Simulation summary

- ZnSnTe₂ in R3m: rev-vdW-DF2 calculated band gap 0.27 eV
- Li4Cu2AgAl in R-3m, (11-20) surface, 10.6 Å film: PBE work function 3.33 eV
- CdSnSiGeO7 in P1: MACE-MPA-0 (machine-learned potential) shear modulus (Hill average) 53.26 GPa, Young's modulus (Hill average) 141.2 GPa, highest zone-centre vibration of the computed cell 919.7 cm⁻¹, energy of mixing from CdSnGe2O7 and CdSnSi2O7 in the C2 structure 2.338 meV/atom
- Al₂GaInSe₆ in R3, neutral antisite In on the Al sublattice (site 2 of 2), periodic cell with 40 atoms: LAK (remark: doubtful: the average over energy may be far from the value at the Fermi level itself, and can even change the other way) density of states within about 0.4 eV of the Fermi level 0.004 states/eV per atom
- TiSi in Cmmm, (010) slab, film 4.1 angstroms in thickness: PBE (remark: doubtful: it includes the strain energy of another functional's geometry) surface energy 1.00 J/m²
- SnGeSi₄ in C222₁: LDA (remark: doubtful: it relaxed to a cell whose proportions differ from the given one's by over 8%) mean electron mass 0.26 electron masses
- rutile HfO2 in P42/mnm, (001) surface, 8.1 Å film: HSEsol calculated band gap 4.62 eV [measured: bulk HfO2 (phase not stated): band gap = 5.6 eV]
- HfTiGe2 in Amm2: PBEsol lattice constant a 7.479 Å, lattice constant b 3.802 Å, lattice constant c 4.774 Å, density 9.092 g/cm³, mean distance to the nearest neighbour 2.638 Å, shortest distance between two atoms 2.605 Å
- SnHfGeSiO₈ in P1̄: LDA mean distance from Hf to its 6 nearest neighbours 2.041 Å
- ScMo2Ga4 in I4/mmm: PBEsol energy of formation -0.38 eV per atom
- rock-salt PbS, (110) slab, film 14.6 angstroms in thickness: optB86b-vdW work function 4.33 eV [measured: PbS (Fm-3m): work function = 4.8 eV]
- SnTi₂O₆ in C222: HSE06 calculated band gap 5.21 eV
- Ni₂Pd₂PtFe in C2, (100) slab, film 6.5 angstroms in thickness: PBE density of states within about 0.2 eV of the Fermi level 1.137 states/eV per atom, spin polarisation near the Fermi level -68.41 %, largest spin moment on one atom 3.167 μB
- hexagonal La₂O₃, N-for-O substitution (6-fold site), biaxial ε∥ = +1% on (0001), doping level 1/18: PBE lattice constant a 3.977 Å, lattice constant c 6.135 Å, mean distance from the doped site to its 6 nearest neighbours 2.782 Å, change in volume per atom 0.439 %
- NiCo₃Si₈ in C2/m: LDA density of states within about 0.4 eV of the Fermi level 0.262 states/eV per atom
- pentlandite Co₉S₈, Mn-for-Co substitution (6-fold site), on 1 of 18 sublattice sites: PBEsol substitution energy 0.04 eV